DFT results

Formula; Symmetry; Case; Theory; Remark; Result
B20 osmium monosilicide; -; H in an interstitial position; r2SCAN; -; "Eb of one added H atom -1.57 eV; V(host + one H atom) − V(host) 3.7 Å³"
rhombohedral Mg₃InTe₄; R3̄m, No. 166; H in an interstitial position; r2SCAN; in a cell of 24 atoms; "Eb of one added H atom -0.95 eV; V(host + one H atom) − V(host) 10.6 Å³"
Pt2Sb3Te; P21; interstitial H; r²SCAN+rVV10; -; "Eb of one added H atom -0.91 eV; V(host + one H atom) − V(host) 1.5 Å³; H-induced change in net cell magnetic moment (one atom added) 0.00 Bohr magnetons"
cubic CoNiBeSi; F4̄3m, No. 216; H in an interstitial position; r2SCAN; -; "Eb of one added H atom -1.62 eV; V(host + one H atom) − V(host) 3.6 Å³; H-induced change in net cell magnetic moment (one atom added) -0.09 Bohr magnetons"
hexagonal AcGe₃; P6₃/mmc, No. 194; H in an interstitial position; r2SCAN; -; "Eb of one added H atom -0.61 eV; V(host + one H atom) − V(host) 7.2 Å³; H-induced change in net cell magnetic moment (one atom added) 0.00 Bohr magnetons"
potarite (PdHg); P4/mmm, No. 123; H in an interstitial position; r2SCAN; -; "Eb of one added H atom -0.57 eV; V(host + one H atom) − V(host) 4.7 Å³; H-induced change in net cell magnetic moment (one atom added) 0.00 Bohr magnetons"
tetragonal Ta₄C₃N; I4/mmm, No. 139; H in an interstitial position; r2SCAN; -; "Eb of one added H atom -2.28 eV; V(host + one H atom) − V(host) 3.8 Å³; H-induced change in net cell magnetic moment (one atom added) 0.00 Bohr magnetons"
orthorhombic Tb₂Ni₂Al; Immm, No. 71; H in an interstitial position; r2SCAN; 4f moments left out; "Eb of one added H atom 0.43 eV; V(host + one H atom) − V(host) 3.9 Å³; H-induced change in net cell magnetic moment (one atom added) 0.00 Bohr magnetons"